| Compound | Symmetry | Functional | Remark | Heat of formation [eV atom⁻¹] |
|---|---|---|---|---|
| AlGaPd2Mg4 | P-6m2 | HSE | doubtful: it includes the strain energy of another functional's geometry | -0.59 |